Gd3Co3Ga (Cmcm)
functional: r2SCAN
bulk modulus: 75 GPa

hexagonal RbGe<sub>3</sub>TaO<sub>9</sub> (P-6c2)
functional: r2SCAN
bulk over shear modulus: 1.84
longitudinal sound speed: 5.16 km/s
transverse sound speed: 2.89 km/s
mean sound speed: 3.22 km/s
Debye temperature: 382 K
minimum lattice thermal conductivity: 0.97 W/(m K)

orthorhombic BaSrCuGeSi<sub>2</sub> (Fmmm)
functional: r2SCAN
electrons per atom (filled shells, Ba 5p): 6.0
band centre from the Fermi level (filled shells, Ba 5p): -13.64 eV
electrons per atom (filled shells, Cu 3d): 9.8
band centre from the Fermi level (filled shells, Cu 3d): -3.27 eV
electrons per atom (filled shells, Ge 4s): 1.5
band centre from the Fermi level (filled shells, Ge 4s): -8.64 eV

orthorhombic BaGdCuTe<sub>3</sub> (Cmcm)
functional: r²SCAN+rVV10
electron mass (along a): 0.28 m_e
electron mass (along b): 0.86 m_e
electron mass (along c): 1.2 m_e